Simulation summary

* Al7GaN8 [Cm, #8], substitutional Gd on the Ga site, ordered phase of the alloy: DD-RSH-CAM distance between Gd and its nearest neighbor N in the +1 charge state 2.17 Å, gadolinium displacement from the lattice site in the +1 charge state 0.16 Å, distance between Gd and its nearest neighbor N in the 0 charge state 2.18 Å, gadolinium displacement from the lattice site in the 0 charge state 0.04 Å